DFT results

HSE06 at r2SCAN's lattice run on zinc-blende SiGe, pair made of an antimony substitutional on silicon and interstitial fluorine (Sb_{Si}–F_{i}), alloy with long-range order, defect charge 0, defect symmetry Cs (remark: the defect has a further local mode, which wasn't calculated) finished: bond length r(F–Si) at the defect centre (64-site cell, one-point Brillouin-zone sampling) = 1.815 Å